Computed values

Crystal  Space group  Case  measured  Theory  Remark  Result
NbMoAs4  Cm  +2.4% uniaxial strain along [010]  -  SCAN  -  N(E) within ~0.2 eV of EF 0.458 states/eV per atom
Cd2C  Fm-3m  -  -  LDA  -  N(E) within ~0.2 eV of EF 0.116 states/eV per atom; G_Hill 42.50 GPa; VRH-averaged elastic modulus E 113.2 GPa; C11 214.4 GPa; C12 60.84 GPa; C44 27.96 GPa
Hg2Cd2SeTe3  Pmmm  -  -  PBE  doubtful  N(E) within ~0.2 eV of EF 0.424 states/eV per atom
VNbSe4  -  2D sheet, on the lattice of VNbS4  -  PBEsol  -  N(E) within ~0.2 eV of EF 1.046 states/eV per atom
beta-Ti  -  -  -  SCAN  -  N(E) within ~0.2 eV of EF 2.207 states/eV per atom; average Fermi velocity 3.049 10⁵ m/s; energy relative to the P6/mmm phase 149.2 meV atom⁻¹
AuTe2Cl  Cmcm  at 2 GPa  -  PBE  doubtful  N(E) within ~0.2 eV of EF 0.091 states/eV per atom
RhCoAl2  P4/mmm  +1.5% uniaxial strain along [100]  -  RPBE  -  N(E) within ~0.2 eV of EF 0.408 states/eV per atom; average Fermi velocity 3.591 10⁵ m/s; E_strain 2.420 meV atom⁻¹; σ (uniaxial, tension positive) 3.924 GPa
Co5Pd  Cm  no spin  -  r2SCAN  -  N(E) within ~0.2 eV of EF 2.749 states/eV per atom
IrMoO5  Amm2  +1.6% biaxial strain in the (001) plane, other dimensions held  -  PBEsol  -  N(E) within ~0.2 eV of EF 0.296 states/eV per atom; mean biaxial stress (tension positive) 8.813 GPa
Pb2HfRuO6  Fm-3m  +2.25% uniaxial strain along [110]  -  PBEsol  -  N(E) within ~0.2 eV of EF 0.303 states/eV per atom; spin polarization ratio near the Fermi energy -78.32 %; maximum spin magnetic moment on a single atom 1.357 Bohr magnetons; E_strain 3.604 meV atom⁻¹; σ (uniaxial, tension positive) 4.122 GPa
Fe2PtPd  P4/mmm  -3% biaxial strain in the (100) plane  -  optB86b-vdW  -  N(E) within ~0.2 eV of EF 0.662 states/eV per atom; average Fermi velocity 3.993 10⁵ m/s; spin polarization ratio near the Fermi energy -50.98 %; maximum spin magnetic moment on a single atom 2.839 Bohr magnetons; E_strain 23.40 meV atom⁻¹; mean biaxial stress (tension positive) -9.717 GPa
TiP-type MoC  -  -  -  PBE  -  N(E) within ~0.2 eV of EF 0.339 states/eV per atom
MnFe4Pd2Ni3  P4mm  +0.75% uniaxial strain along [100]  -  PBE  -  N(E) within ~0.2 eV of EF 0.793 states/eV per atom; spin polarization ratio near the Fermi energy -56.25 %; maximum spin magnetic moment on a single atom 3.529 Bohr magnetons; E_strain 0.422 meV atom⁻¹; σ (uniaxial, tension positive) 1.468 GPa
antifluorite Be2Si  -  +0.5% biaxial strain in the (001) plane  -  PW91  -  N(E) within ~0.2 eV of EF 0.134 states/eV per atom
Ca2CdGe  Fmmm  -  -  PBE  -  N(E) within ~0.2 eV of EF 0.346 states/eV per atom
CuGaAl  Fmmm  +1.5% biaxial strain in the (001) plane  -  PBEsol  -  N(E) within ~0.2 eV of EF 0.342 states/eV per atom; E_strain 3.647 meV atom⁻¹; mean biaxial stress (tension positive) 2.688 GPa
Ru2Pt  C2/m  -  -  PBEsol  -  N(E) within ~0.2 eV of EF 0.942 states/eV per atom
rock salt TiN  -  -  -  PBEsol  -  N(E) within ~0.2 eV of EF 0.405 states/eV per atom; average Fermi velocity 7.284 10⁵ m/s
LaMnO3  Pm-3m  -  LaMnO3 (orthorhombic, Pnma): ordered moment = 3.7 μB (for Mn, 4.2 K)  PBEsol  -  N(E) within ~0.2 eV of EF 0.227 states/eV per atom; spin polarization ratio near the Fermi energy -21.36 %; maximum spin magnetic moment on a single atom 3.223 Bohr magnetons
CdSiCSe  P3m1  -  -  PBEsol  -  N(E) within ~0.2 eV of EF 0.327 states/eV per atom; average Fermi velocity 3.110 10⁵ m/s
FeB-type LaSi  Pnma  -  -  optB86b-vdW  -  N(E) within ~0.2 eV of EF 0.922 states/eV per atom
Au2NiAg  F-43m  -  -  optB88-vdW  doubtful  N(E) within ~0.2 eV of EF 0.518 states/eV per atom
NiSBr  Pmmn  -  -  rev-vdW-DF2  -  N(E) within ~0.2 eV of EF 0.580 states/eV per atom
InLiO  P4/mmm  -2.25% biaxial strain in the (001) plane, other dimensions held  -  r2SCAN  -  N(E) within ~0.2 eV of EF 0.114 states/eV per atom; E_strain 8.667 meV atom⁻¹; mean biaxial stress (tension positive) -4.652 GPa